According to PBEsol ΔSCF on r2SCAN geometries, Hf on Al's site next to a vacancy of O in rhombohedral LaAlO3 in R-3c (charge +1, atom: Hf with 5 O at 2.01 to 2.03 Å, part of the defect) (remark: such values missed their lab check, which had only other elements; the frozen core may make Hf's shifts 10 to 20% too large) has a ΔEB(Hf 4f) relative to Hf_Al (q = +1) of -0.02 eV.
According to HSE06 ΔSCF, a Hf atom (bonded to 1 H at 1.98 Å and 5 O at 2.00 to 2.16 Å; bonded to the added H; 0.9 Å into the amorphous HfO2 from the interface) at interstitial H (charge -1; 2.3 Å into the amorphous HfO2 from the interface) in a stack of amorphous HfO2 on amorphous Al2O3 (remark: atoms' shifts narrowly missed their lab check; one small model of the interface; the frozen core made Hf's shifts 21% too large in test molecules) has a Hf 4f CLS vs. the same atom with the defect absent of -0.63 eV.
According to PBEsol ΔSCF on HSE06 geometries, a Hf atom (bonded to 6 O at 2.00 to 2.27 Å; 3.1 Å from the defect's centre; 4.4 Å into the amorphous HfO2 from the interface) at an O vacancy (charge +2; 5.5 Å into the amorphous HfO2 from the interface) in a stack of bilayer of a-HfO2 on top of a-In3GaZn2O8 (remark: atoms' shifts narrowly missed their lab check; one small model of the interface; includes a wider rearrangement of the stack; atoms move off their sites; the frozen core made Hf's shifts 21% too large in test molecules; not converged with the cell's size) has a ΔEB(Hf 4f) referenced to the average line position inside the a-HfO2 layer without the defect of 0.42 eV and a ΔE_init(Hf 4f) relative to the mean binding energy inside defect-free a-HfO2 of 0.41 eV.
At the PBEsol ΔSCF on r2SCAN geometries level, a Hf atom (bonded to 5 O at 1.99 to 2.22 Å, 1 H at 2.31 Å and 1 Pt at 3.00 Å; bonded to the added H; 3.0 Å into the monoclinic HfO2(010) from the electrode's outer plane) at H on O's site (1.7 Å into the monoclinic HfO2(010) from the electrode's outer plane) in a stack of Pt(111)-electrode/monoclinic HfO2(010)/Pt(111)-electrode structure (remark: atoms' shifts narrowly missed their lab check; one small model of the interface; the frozen core made Hf's shifts 21% too large in test molecules) shows a Hf 4f CLS vs. the same atom with the defect absent of 0.19 eV, a Hf 4f binding-energy shift excluding final-state screening, vs. the same atom with no defect of 0.28 eV and a Hf 4f ΔBE, final-state part (with defect minus without, same atom) of -0.09 eV.